Computed values

Within r2SCAN+SOC, Ge substituting for In in AgInHfS4 (Imma) (1 in 4) is found to have a ΔE_sub of 1.66 eV.

Within SOGGA11, Si substituting for Te (next to 6 Sb) in GeSb2Te4 (R3m) (1 in 28) (remark: doubtful: it includes the strain energy of another functional's geometry) is found to have a ΔE_sub of 1.20 eV.

Within optPBE-vdW, Si substituting for Ga (site 2 of 2) in In3Ga2AsSb4 (C2) (1 in 6) (remark: doubtful) is found to have a ΔE_sub of 1.11 eV.

Within LDA, the B_Ge defect (site 5 of 5) in germanium carbide (P3m1) (1/15 substitution) (remark: doubtful: it includes the strain energy of another functional's geometry) is found to have a ΔE_sub of 1.04 eV.

The Fe_V defect (next to 3 Ge and 7 Si) in ordered VMoGe₁.₅Si₂.₅ (Amm2) (1/6 substitution) was studied in r2SCAN+rVV10, where its ΔE_sub equals 1.49 eV.

The Cd_Nb defect in A15 Nb₃Ir (1/24 substitution) was studied in GGA-PBEsol (remark: doubtful), where its ΔE_sub equals 1.39 eV.

Within vdW-DF-cx, the Mo_Zr defect (next to 12 Cr, 3 Ta and 1 Zr) in Zr₃TaCr₈ (Cm) (1/9 substitution) (remark: doubtful: it includes the strain energy of another functional's geometry) is found to have a ΔE_sub of 0.50 eV.

The Re_Ta defect in L21 TaCo₂Al (1/8 substitution) was studied in GGA-PBEsol, where its ΔE_sub equals 1.63 eV.

Within r²SCAN, Zn substituting for Au in BaAuGe (P63/mmc) (1 in 8) is found to have a ΔE_sub of 0.33 eV.

Within HSE, Cd substituting for Ga (12-fold site) in LaCu4Ga6 (P-6m2) (1 in 18) is found to have a ΔE_sub of 0.29 eV.

Within MACE-MPA-0 (machine-learned potential), Cr substituting for Ge in Ge (P-3m1) (1 in 36) is found to have a ΔE_sub of 2.13 eV.

The Si_Al defect in L12 Pt₃Al (1/8 substitution) was studied in HSE, where its ΔE_sub equals 1.34 eV.